Calculated properties

Crystal & Space group & Method & Remark & Result \\
\hline
Mg$_{4}$Ga$_{5}$Al$_{2}$ & P2/m, no. 10 & DFT-r2SCAN & - & ε$_{2}$^inter(3 eV) 10; ε$_{2}$^inter(5 eV) 2.1 \\
Nd$_{3}$Os$_{4}$Ge$_{13}$ & Pm$\bar{3}$n, no. 223 & DFT-r2SCAN & - & Bader partial charge averaged over Nd sites 1.61 e; Bader partial charge averaged over Os sites -0.94 e; Bader partial charge averaged over Ge sites -0.08 e \\
Ca$_{2}$Cr$_{2}$O$_{5}$ & Ima2, no. 46 & r2SCAN+U & - & EFG tensor eigenvalue V$_{zz}$ for Ca 1.89 ×10²¹ V/m²; calcium electric field gradient (EFG) asymmetry parameter 0.78; magnitude of e²qQ/h at the Ca site 1.86 MHz; highest pure quadrupole resonance frequency of calcium 0.373 MHz \\
ScZr$_{2}$Ru$_{3}$ & P4/mmm, no. 123 & DFT-r2SCAN & metallic, and in good metals electrons carry most of the heat & bulk modulus divided by modulus of rigidity 2.08; longitudinal sound velocity 5.82 km/s; transverse elastic wave velocity v$_{t}$ 3.15 km/s; mean sound velocity v$_{m}$ 3.52 km/s; θ$_{D}$ 407 K; κ$_{ph}$,min 1.0 W m⁻¹ K⁻¹ \\
UPu2S6 & Immm & DFT-r2SCAN & - & volume 22.7 A^3/atom \\
CsK$_{2}$TaO$_{4}$ & I$\bar{4}$2m, no. 121 & DFT-HSE06 & - & theoretical bandgap energy 5.34 eV \\
Ba$_{2}$UNpS$_{6}$ & P2$_{1}$/c, no. 14 & r2SCAN+rVV10 & - & density-of-states mass of conduction electrons 1.3 m₀; effective density of states in the conduction band at 300 K 3.8e+19 per cm³; energy separation to the next conduction band of the same spin 0.00 eV; exchange splitting between the conduction band minima of the two spin channels 0.73 eV; hole eff. mass 4.0 m₀; m*$_{DOS}$,h 2.1 m₀ \\
Y3Ir2Si2 & Pbcm & DFT-r2SCAN & - & PDOS(E$_{F}$) of yttrium 4d orbitals per eV per atom of Y 0.57; PDOS(E$_{F}$) of iridium 5d orbitals per eV per atom of Ir 0.25; PDOS(E$_{F}$) of silicon 3p orbitals per eV per atom of Si 0.24 \\
GaGeSe & R$\bar{3}$m, no. 166 & DFT-HSE06 & - & theoretical bandgap energy 1.02 eV \\
TiFeAs & P4/nmm, no. 129 & DFT-r2SCAN & - & ε$_{2}$^inter(3 eV) 11; ε$_{2}$^inter(5 eV) 8.0 \\
K3Ca2OsO6 & C2/m & DFT-r2SCAN & - & theoretical minimum direct band gap 1.72 eV; theoretical E$_{g}$ (with SOC) 1.48 eV \\
CeBr$_{2}$F & R3m, no. 160 & r2SCAN+rVV10 shifted to the HSE06 gap & - & threshold energy for direct absorption of 1 per micrometer 4.43 eV; theoretical absorption onset energy minus bandgap 0.16 eV; threshold energy for direct absorption of 10 per micrometer 6.69 eV; α$_{dir}$(589 nm) 0.00 per μm; ideal solar conversion efficiency of a 0.5 micron thick PV cell without phonon-assisted absorption 0.0 % \\